Calculations on ordered TlGaSeTe0.5S0.5 in Fmm2, no. 42 with PBEsol (remark: doubtful: the cell and its end members may not have kept one structure) yield an energy of mixing ΔE_mix (reference states: TlGaSeTe and TlGaSeS, both in space group Fmmm) of 9.207 meV/atom.